Simulation summary

B6 Ba3 Ge2 O16 (P-1), V_B[0] defect, Wyckoff position 2i (0.46, 0.3, 0.97), B-rich limit; DFT-r2SCAN; E_f (unrelaxed): 10.83 eV; net moment change: 1 μ_B
Ag2MgSnS4 (silver magnesium tin sulfide) (P-42m), Al_Sn defect, optimal growth conditions for forming the defect; r²SCAN with HSE06 band edges; E_f(q = 0, EF = E_VBM): 1.18 eV; E_f(q = -1, EF = E_VBM): 1.26 eV
magnesium ditantalate (MgTa2O6) (Pbcn), W_Ta defect; DD-RSH-CAM; (0/+) charge transition level above the VBM: 4.28 eV; (0/+) charge transition level below the CBM: 2.85 eV; (-/0) charge transition level above the VBM: 5.85 eV; (-/0) charge transition level below the CBM: 1.29 eV; (2-/-) charge transition level above the VBM: 6.05 eV; (2-/-) charge transition level below the CBM: 1.09 eV
Y11Ni4In9 (Cmmm), (010) surface, ending in 2 In over 2 In and, on the other side, ending in 2 Y over Y; DFT-r2SCAN; surface energy averaged over both terminations: 1.25 J m⁻²; average of the principal surface stresses (mean of both faces, tension positive): 0.7 N/m
Hf0.25Zr0.75O2 (P2_1/c), substitutionally disordered alloy; DFT-HSE06; Ec(k ≈ (0.45, 0, 0.14)) − E_VBM: 5.28 eV
FeSbO4 (Cmmm), (010) surface, ending in O over FeSbO2, from the bulk band edges; DFT-HSE06; electron affinity χ: 5.58 eV
stannite Ag2CdGeSe4 (I-42m), Ag vacancy, in the growth that favours it most; r²SCAN+rVV10 with HSE06 band edges; formation energy (EF = Eg/2): 0.11 eV
Ga2 S1 Si1 (I-42d), S_Si defect; r²SCAN with HSE06 band edges (remark: further charges may be stable); (0/2+) charge transition level above the VBM: 1.45 eV; (0/2+) charge transition level below the CBM: 0.66 eV